DFT results

amorphous InGaZnO4 (cooled at 270 K/ps), O atom (bonded to 1 In, 1 Ga and 1 Zn at 1.84 to 2.03 Å), defect-free, quenched sample 8 by DFT-r2SCAN (remark: such values missed their lab check; a learned potential made the glass) => ¹⁷O NMR quadrupolar coupling parameter C_Q 4.84 MHz, electric field gradient asymmetry parameter 0.15